free monolayer of h-BN, recoil ejection of N from the surface, kick 50° from the outward normal at a random open azimuth to the N atom, which has 3 N-B bonds to the surface and is outermost, 4.06 nm² cell at 0 K, one trajectory after a recoil of 21.58 eV | r²SCAN molecular dynamics | gain in potential energy (at 49.57 fs) 15.22 eV